| Compound | System | Theory | Remark | B···C separation of the attacked centre and the leaving atom [angstrom] | B···O separation of the attacked centre and the guest molecule's O [angstrom] | Distance between the O of the molecule and the transferred H [angstrom] | Distance of the transferred hydrogen atom from the leaving carbon atom [angstrom] |
|---|---|---|---|---|---|---|---|
| amorphous SiBCN with 8% H (modelled as Si28B24N54C8H10) | reaction B-C + CH3OH → B-OCH3 + H-C of one molecule with one B-C bond, at one 1.42 Å bond picked for a low product, with the attacked B bonded to 1 N and 1 C, and the leaving C to 1 B and 2 Si at angles of 117° and 125° to the bond, in the product | r2SCAN+rVV10 | the glass is a bond-switching model; the molecule splits at another bond first; the attacked bond doesn't fully break | 1.60 | 1.37 | 2.42 | 1.11 |